First-principles data

At the HSE06 on r2SCAN geometries level, an In atom (with a share of the trapped electrons; neighbours O at 2.18, 2.24, 2.40, 2.44 and 2.44 Å; nearest metal Ga at 2.64 Å; 4.46 Å from the defect) at interstitial H (charge -1; as a hydroxyl; nearest metals Ga at 2.4 Å, Zn at 2.6 Å, Ga at 2.6 Å, In at 2.7 Å and In at 2.9 Å) in amorphous InGaZnO4 (cooled at 3 K/ps) (remark: such values missed their lab check, which had only other elements; a learned potential made the glass; metals trap two of the electrons, and in HSE06 such forms are almost never as stable as charge +1; includes a lasting rearrangement of the glass) shows a ¹¹⁵In C_Q of -413 MHz and a quadrupole asymmetry parameter η of 0.17.